DFT results

HSE06 ΔSCF on r2SCAN geometries predicts that a Zn atom (neighbours O at 2.00, 2.03, 2.05 and 2.23 Å; H at 1.79 Å; nearest metal In at 2.93 Å; 1.79 Å from the defect) at interstitial H (charge -1; as H on metal; nearest metals Zn at 1.8 Å, In at 1.9 Å, Zn at 2.5 Å, In at 3.4 Å and Zn at 3.5 Å) in amorphous phase of InGaZnO<sub>4</sub> (3 K/ps quench) (remark: not checked against measurements; a learned potential made the glass; usually not the lowest form at this charge; includes a lasting rearrangement of the glass; without the cell's charged background, about 0.2 eV higher per unit of positive charge) has a core-level Zn 2p binding-energy shift (relative to its element's mean in the defect-free film) of 0.11 eV.
r2SCAN ΔSCF predicts that the nearest metal to an H on metal at interstitial H (charge -1) in amorphous mixed oxide of indium, gallium and zinc in the atomic proportions 2:1:1 (remark: not checked against measurements; a learned potential made the glass; without the cell's charged background, about 0.2 eV higher per unit of positive charge; some sites include a lasting rearrangement of the glass; most sites probably have a lower form) has a core-level Zn 2p binding-energy shift (relative to its element's mean in the defect-free film, highest of 10 sites where that is Zn) of 0.26 eV.
r2SCAN ΔSCF predicts that a Zn atom (with a share of the trapped electrons; neighbours O at 2.00, 2.00 and 2.04 Å; nearest metal Zn at 2.56 Å; 1.87 Å from the defect) at an O vacancy (charge 0; the missing O was bonded to 4 Zn; nearest metals Zn at 1.7 Å, Zn at 1.9 Å, Zn at 2.1 Å, Zn at 2.8 Å and Zn at 2.9 Å) in a-InZnO (In:Zn = 1:5) (remark: not checked against measurements; a learned potential made the glass; it may ionize in a larger cell) has a core-level Zn 2p binding-energy shift (relative to its element's mean in the defect-free film) of -0.45 eV.
HSE06 ΔSCF on r2SCAN geometries gives a Zn atom (neighbours O at 1.88, 1.94, 1.96 and 2.02 Å; nearest metal Ga at 2.90 Å) in amorphous mixed oxide of indium, gallium and zinc in the atomic proportions 3:1:1 (defect-free, quenched sample 3) (remark: not checked against measurements; a learned potential made the glass) a core-level Zn 2p binding-energy shift (relative to its element's mean in the defect-free film) of 0.08 eV.
HSE06 ΔSCF on r2SCAN geometries gives Zn-site Au in ZnO (charge -1, atom: Zn with 4 O at 1.90 to 2.02 Å, 3.9 Å from the defect) (remark: such values missed their lab check, which had only other elements) a core-level Zn 2p binding-energy shift (relative to the perfect crystal) of -0.65 eV.
HSE06 ΔSCF on r2SCAN geometries gives a Zn atom (neighbours O at 1.93, 1.93 and 2.06 Å; H at 1.71 Å; nearest metal Zn at 2.97 Å; 1.71 Å from the defect) at interstitial H (charge -1; as H on metal; nearest metals Zn at 1.7 Å, In at 1.9 Å, Zn at 3.2 Å, Ga at 3.3 Å and Ga at 3.3 Å) in amorphous mixed oxide of indium, gallium and zinc in the atomic proportions 1:1:2 (remark: not checked against measurements; a learned potential made the glass; usually not the lowest form at this charge; without the cell's charged background, about 0.2 eV higher per unit of positive charge) a core-level Zn 2p binding-energy shift (relative to its element's mean in the defect-free film) of -0.09 eV.
r2SCAN ΔSCF gives the S-Zn pair (S<sub>Si</sub>–Zn<sub>Si</sub>) in Si (charge 0, atom: Zn with 3 Si at 2.34 Å and 1 S at 2.61 Å, part of the defect) (remark: such values missed their lab check, which had only other elements; one k-point can split like atoms by about 0.3 eV) a core-level Zn 2p binding-energy shift (relative to Zn on Si's site at charge -2) of 1.05 eV, an initial-state part of the Zn 2p shift (relative to Zn on Si's site at charge -2) of 0.64 eV and a final-state (screening) part of the Zn 2p shift (relative to Zn on Si's site at charge -2) of 0.41 eV.
LAK ΔSCF on r2SCAN geometries predicts that a Zn atom (neighbours O at 1.88, 1.94, 1.99 and 2.17 Å; nearest metal Zn at 2.91 Å; 2.65 Å from the defect) at an O vacancy (charge +2; the missing O was bonded to 2 Ga and 1 Zn; nearest metals Zn at 2.7 Å, Ga at 2.7 Å, Ga at 3.1 Å, Zn at 3.7 Å and Ga at 3.8 Å) in a-GaZnO (Ga:Zn = 1:1) (remark: not checked against measurements; a learned potential made the glass; without the cell's charged background, about 0.2 eV higher per unit of positive charge) has a core-level Zn 2p binding-energy shift (relative to its element's mean in the defect-free film) of 0.21 eV.
HSE06 ΔSCF on r2SCAN geometries predicts that a Zn atom (neighbours O at 1.89, 1.93 and 1.97 Å; nearest metal Zn at 2.81 Å; 2.72 Å from the defect) at an O vacancy (charge +2; the missing O was bonded to 1 In and 3 Zn; nearest metals Zn at 2.0 Å, Zn at 2.2 Å, In at 2.4 Å, Zn at 2.7 Å and Zn at 3.3 Å) in a-InZnO (In:Zn = 1:2) (remark: not checked against measurements; a learned potential made the glass; includes a lasting rearrangement of the glass; without the cell's charged background, about 0.2 eV higher per unit of positive charge) has a core-level Zn 2p binding-energy shift (relative to its element's mean in the defect-free film) of 0.77 eV.
HSE06 ΔSCF on r2SCAN geometries gives a Zn atom (with a share of the trapped electrons; neighbours O at 2.01, 2.04 and 2.08 Å; nearest metal Zn at 2.50 Å; 1.87 Å from the defect) at an O vacancy holding one H (charge -1; as H on metal; the missing O was bonded to 4 Zn; nearest metals Zn at 1.6 Å, Zn at 1.8 Å, Zn at 1.9 Å, Zn at 2.1 Å and Zn at 2.9 Å) in a-GaZnO (Ga:Zn = 1:2) (remark: not checked against measurements; a learned potential made the glass; it may ionize in a larger cell; metals trap two of the electrons, and in HSE06 such forms are almost never as stable as charge +1; without the cell's charged background, about 0.2 eV higher per unit of positive charge) a core-level Zn 2p binding-energy shift (relative to its element's mean in the defect-free film) of -0.33 eV.
r2SCAN ΔSCF gives a Zn atom (with a share of the trapped electrons; neighbours O at 1.92, 1.99 and 2.13 Å; nearest metal Zn at 2.39 Å; 1.83 Å from the defect) at an O vacancy holding one H (charge -1; as H on metal; the missing O was bonded to 1 In and 3 Zn; nearest metals Zn at 1.5 Å, Zn at 1.7 Å, Zn at 1.8 Å, Zn at 2.6 Å and Zn at 2.9 Å) in a-InZnO (In:Zn = 1:3) (remark: not checked against measurements; a learned potential made the glass; metals trap two of the electrons, and in HSE06 such forms are almost never as stable as charge +1; without the cell's charged background, about 0.2 eV higher per unit of positive charge) a core-level Zn 2p binding-energy shift (relative to its element's mean in the defect-free film) of 0.30 eV.
HSE06 ΔSCF gives a Zn atom (bonded to 5 O at 1.99 to 2.18 Å; 2.0 Å into the amorphous InGaZnO4 from the interface) in a stack of amorphous SiO2 on amorphous InGaZnO4 (remark: atoms' shifts narrowly missed their lab check; one small model of the interface) a core-level Zn 2p binding-energy shift (relative to the mean line inside the amorphous InGaZnO4) of 0.34 eV.